First-principles data

monoclinic Zr₄ZnIn [C2/m], (110) surface, film 10.9 angstroms in thickness by r2SCAN meta-GGA → avg. NN distance rNN 2.890 Å, z_max − z_min of the slab's atomic positions 8.943 Å, minimum nearest-neighbour distance 2.784 Å
monoclinic Bi₃GaO₆ [P2₁/c], (001) surface, film 8.1 angstroms in thickness by GGA-PBEsol → avg. NN distance rNN 2.023 Å, z_max − z_min of the slab's atomic positions 7.617 Å, minimum nearest-neighbour distance 1.892 Å
MgCdZn₃Te₅, (010)-oriented film, approximately 9 Å thick, indexed in the ordered unit cell, with O on the outermost Te sites by GGA-PBEsol → avg. NN distance rNN 2.185 Å, out-of-plane distance between the outermost atoms 6.290 Å, nearest-neighbour separation between a substitutional atom and the host film 1.794 Å
monoclinic Ru₃Pt₂Ni [Cm], (010) surface, film 5.4 angstroms in thickness by GGA-PBEsol (remark: doubtful) → avg. NN distance rNN 2.510 Å, z_max − z_min of the slab's atomic positions 4.030 Å, minimum nearest-neighbour distance 2.416 Å
monoclinic thallium metaphosphate (TlPO₃) [P2₁/c], (001) surface, film 18.1 angstroms in thickness by HSE06 hybrid DFT → avg. NN distance rNN 1.777 Å, z_max − z_min of the slab's atomic positions 16.32 Å, minimum nearest-neighbour distance 1.475 Å
trigonal Y₂CF₂ [P3̄m1], (112̄0) surface, film 10.9 angstroms in thickness by HSE06 hybrid DFT → avg. NN distance rNN 2.303 Å, z_max − z_min of the slab's atomic positions 9.210 Å, minimum nearest-neighbour distance 2.203 Å
tetragonal Ti₄TaFe₅ [P4/mmm], (110) surface, film 8.3 angstroms in thickness by GGA-PBEsol → avg. NN distance rNN 2.455 Å, z_max − z_min of the slab's atomic positions 6.461 Å, minimum nearest-neighbour distance 2.348 Å
BaMgAsF, (100)-oriented film, approximately 11 Å thick, indexed in the ordered unit cell, with Bi on the outermost As sites by GGA-PBEsol → avg. NN distance rNN 2.616 Å, out-of-plane distance between the outermost atoms 9.546 Å, nearest-neighbour separation between a substitutional atom and the host film 2.724 Å
hexagonal Au₂Ga₂Sb [P6₃/mmc], (0001) surface, film 19.2 angstroms in thickness by r2SCAN meta-GGA → avg. NN distance rNN 2.661 Å, z_max − z_min of the slab's atomic positions 17.66 Å, minimum nearest-neighbour distance 2.595 Å
monoclinic Co₂Ag₂Cu₃ [C2/m], (001) surface, film 11.8 angstroms in thickness by GGA-PBEsol → avg. NN distance rNN 2.454 Å, z_max − z_min of the slab's atomic positions 10.80 Å, minimum nearest-neighbour distance 2.277 Å
Ca3Pd4Bi2 [C2/m], (001) surface, 8.9 Å film by r2SCAN meta-GGA → avg. NN distance rNN 2.825 Å, z_max − z_min of the slab's atomic positions 6.674 Å, minimum nearest-neighbour distance 2.723 Å
tetragonal LiUN₂ [I4₁/amd], (001) surface, film 13.8 angstroms in thickness by GGA-PBEsol → avg. NN distance rNN 2.179 Å, z_max − z_min of the slab's atomic positions 10.89 Å, minimum nearest-neighbour distance 2.162 Å